With HSEsol, we obtain for monoclinic La2BrCl2 (C2/m) a V/N of 32.8 A^3/atom. With r²SCAN, we obtain for triclinic Na7Cu2Cl11 (P-1) a V/N of 24.0 A^3/atom. With r²SCAN, we obtain for tetragonal Cr2Mo2N5 (I4/mmm) a V/N of 10.0 A^3/atom. Calculations on trigonal MnFeGaGe2 (P3m1) with r²SCAN yield a V/N of 15.2 A^3/atom. Calculations on triclinic Na2LiFe2O5 (P1) with r²SCAN yield a V/N of 12.0 A^3/atom. With r²SCAN, we obtain for monoclinic AgCuF4 (P2_1/c) a V/N of 12.4 A^3/atom. With GGA-PBE, we obtain for tetragonal K3TaTe4 (P-42_1c) a V/N of 41.0 A^3/atom. With HSE, we obtain for monoclinic LaSb2O5N (Cm) a V/N of 14.2 A^3/atom.